DFT results

Ca4LaY3Zn4 in Cm
functional: optB88-vdW
remark: doubtful: it includes the strain energy of another functional's geometry
mixing enthalpy with respect to I4mm CaLaZn and I4mm CaYZn: 6.039 meV per atom